Co3Pt2Cu3 (space group P-4m2), +2.25% uniaxial strain along [001] by MACE-MPA-0 (machine-learned potential) → average volume per atom 13 Å^3/atom
delta-MgB2H8, -1% biaxial strain in the (100) plane by PBEsol → average volume per atom 8 Å^3/atom
GaAlAsSb (space group R3m, No. 160), -1% biaxial strain in the (10-10) plane by PET-MAD-S 1.6 (machine-learned potential) → average volume per atom 26 Å^3/atom
In2NCl (space group Pmn21, No. 31) by LDA → average volume per atom 21 Å^3/atom